DFT results

compound  space group  system  functional  result
CuSbTe2  Pnma  temperature: 600, carriers: holes, doping: 19  r2SCAN meta-GGA  p-type power factor anisotropy at 600 K (AMSET, best-axis peak over worst-axis value at the same doping) 4.7; peak p-type ZT at 600 K with an assumed lattice thermal conductivity 0.62; DP constant for holes 1.5 eV; high-frequency dielectric constant ε∞ used in the AMSET calculation 20.1
MoWI4  Cmc2_1, no. 36  temperature: 600, carriers: holes, doping: 19  r2SCAN meta-GGA  p-type power factor anisotropy at 600 K (AMSET, best-axis peak over worst-axis value at the same doping) 1.4; peak p-type ZT at 600 K with an assumed lattice thermal conductivity 0.04; DP constant for holes 0.6 eV; high-frequency dielectric constant ε∞ used in the AMSET calculation 5.1; εs (AMSET input) 5.7; effective POP energy 16 meV